- K2TaSbO6 (space group P4/mmm): DFT-LDA ΔH_f -2.5 eV/atom
- Ni5Zn4Ga (space group P4/m): DFT (r2SCAN) ΔH_f -0.3 eV/atom
- platinum palladium silicide Pt3PdSi4 (space group Pm): r2SCAN+rVV10 (remark: doubtful: it includes the strain energy of another functional's geometry) ΔH_f -0.7 eV/atom
- intermetallic Ru2Co2Ni (space group R3m): DFT (r2SCAN) (remark: doubtful: it includes the strain energy of another functional's geometry) ΔH_f 0.2 eV/atom
- intermetallic CeZr (space group R-3m): DFT (PBEsol) ΔH_f 0.1 eV/atom
- ordered Ga0.5Sc0.5N (space group P-4m2): MACE-MPA-0 (machine-learned potential) ΔH_f -1.0 eV/atom
- EuGe2-type BaSi2: DFT (PBE) ΔH_f -0.4 eV/atom; vs measured: BaSi2 (Pnma): formation enthalpy = -36.6 kcal/mol (298 K)
- CsCNO (space group Pnma): MACE-MPA-0 (machine-learned potential) ΔH_f -1.1 eV/atom
- MoCu (space group R-3m): MACE-MPA-0 (machine-learned potential) ΔH_f 0.4 eV/atom
- Ba2SrTi3O9 (space group Amm2): DFT (PBEsol) ΔH_f -3.3 eV/atom
- tantalum niobium selenide TaNbSe5 (space group Amm2): DFT (PBEsol) ΔH_f -0.4 eV/atom
- intermetallic MnWSn (space group P63/mmc): DFT (PBE) (remark: doubtful: it includes the strain energy of another functional's geometry) ΔH_f 0.7 eV/atom
- Pb3Si3N8 (space group P-6): DFT (PBEsol) (remark: doubtful: it includes the strain energy of another functional's geometry) ΔH_f 0.0 eV/atom
- intermetallic TiAl (space group P3m1): WC (remark: doubtful: it includes the strain energy of another functional's geometry) ΔH_f -0.1 eV/atom; vs measured: TiAl (L10 (γ), P4/mmm): formation enthalpy = -75.3 kJ/mol (298 K)
- InB2AsBi2 (space group Cm): DFT (PBE) ΔH_f 0.5 eV/atom
- MnCoPt2 (space group Pmmm): MACE-MPA-0 (machine-learned potential) ΔH_f -0.2 eV/atom
- PtZn3Se3Te (space group P4/mmm): PET-OMat-S (machine-learned potential) ΔH_f -0.3 eV/atom
- barium zirconium oxide Ba4ZrO6 (space group R-3c): DFT (PBEsol) ΔH_f -2.9 eV/atom
- Sr3HfSn2O9 (space group P4/mmm): DFT (PBEsol) ΔH_f -2.7 eV/atom
- yttrium hafnium tantalum oxide YHf2TaO8 (space group I-4): SCAN (remark: doubtful: it includes the strain energy of another functional's geometry) ΔH_f -3.7 eV/atom
- ZrRuPBr (space group Pmm2): PET-OMAD-S (machine-learned potential) ΔH_f -0.7 eV/atom
- GeAs2S2Te2 (space group Imm2): DFT (r2SCAN) ΔH_f 0.1 eV/atom
- Ag2GeS3 (space group Cmc21): MACE-MPA-0+D3(BJ) (machine-learned potential) ΔH_f -0.3 eV/atom; vs measured: formation enthalpy = -0.342 eV/atom (298 K, EMF)
- Hf2TiC2N (space group I4mm): PET-MAD-S 1.6 (machine-learned potential) ΔH_f -1.4 eV/atom